First-principles data

cubic CdTe in F-43m, #216, (111) biaxial tension, equal in-plane strains, zero out-of-plane normal stress
functional: DFT (r2SCAN)
M_biaxial (small-strain limit): 72 GPa